DFT results

Crystal	System	Theory	Remark	E_surf (mean of both faces, relative to the crystal and free HCl at 0 K) [J/m^2]	Formation energy relative to monoclinic P21/c bulk and gas-phase HCl at 0 K [meV per cation]	Adsorption energy per HCl relative to the bare film (negative if favorable) [eV]
a free-standing (111) film of 5 cation layers cut from monoclinic (P21/c) ZrO2	with 1 HCl taken up on each face per 49 Å² cell	r2SCAN on r2SCAN+rVV10 geometries	not checked against measurements	0.7	228.3	-1.851